At the r2SCAN level, In3BP3Sb (Amm2) shows a formation energy per atom of -0.13 eV atom⁻¹.
According to r²SCAN+D4, chalcopyrite AgGaS2 (I-42d) has a formation energy per atom of -0.69 eV atom⁻¹. In experiments on it, the formation enthalpy is -302.8 kJ/mol (298 K, EMF).
According to RPA@PBEsol, Fe2NiGa (F-43m) (remark: doubtful: it includes the strain energy of another functional's geometry) has a formation energy per atom of -0.21 eV atom⁻¹.
At the PET-OMAD-S (machine-learned potential) level, In2Al2AsSb3 (P-4m2) shows a formation energy per atom of -0.12 eV atom⁻¹.